* a-InGaZnO₄ model prepared by cooling at 3 K/ps, O atom (neighbours Ga at 1.85 Å (which has 4 O), In at 2.06 Å (5 O), In at 2.26 Å (5 O); 3.21 Å from the defect) at an O vacancy (charge 0; the missing O was bonded to 3 In and 1 Zn; nearest metals Zn at 1.7 Å, In at 1.8 Å, In at 2.6 Å, In at 3.1 Å and In at 3.3 Å): r²SCAN (remark: such values missed their lab check; a learned potential made the glass) ¹⁷O quadrupole coupling C_Q (eQV_zz/h) 5.07 MHz, ηQ 0.30